DFT results

HfS2 in space group P-3m1 doped to 1.7×10²¹ cm⁻³ with As on the S sublattice (5.56% of sites) (bulk layered compound, periodic impurities in the neutral charge state, lattice vectors from r2SCAN+rVV10 before doping, SOC off) was studied in r2SCAN on r2SCAN+rVV10 geometries (remark: not checked against measurements; its carriers are neither clearly free nor bound; the valence band edge is ill-defined), where its computed average energy of the As p in-gap band measured from the valence-band maximum equals 0.01 eV, its computed As p gap-state band bottom, measured from the valence-band maximum equals -0.52 eV, its computed top of the in-gap As p band, measured from the valence band maximum equals 0.54 eV, its filling fraction of the gap level with As p character equals 85 % and its As share of the in-gap As p level equals 30 %.